DFT results

niobium phosphide (space group I41md) by DFT-LDA -> average volume per atom 15.3 Å³ per atom
Hg7S5SeTe (space group R3m) by DFT-LDA (remark: doubtful: it includes the strain energy of another functional's geometry) -> formation energy -0.13 eV per atom
YInSe3 (space group R3m) by HSE06+D3(BJ) -> calculated band gap E_g 1.56 eV
LaRh2In3 (space group P6/mmm) by HSE06 hybrid DFT -> mean density of states in a window of roughly ±0.4 eV centred on E_F 0.580 states/eV per atom